DFT results

| formula | symmetry | functional | energy spacing of the two uppermost valence bands [eV] |
|---|---|---|---|
| RaNaH3 | No. 221 | r²SCAN | 1.12 |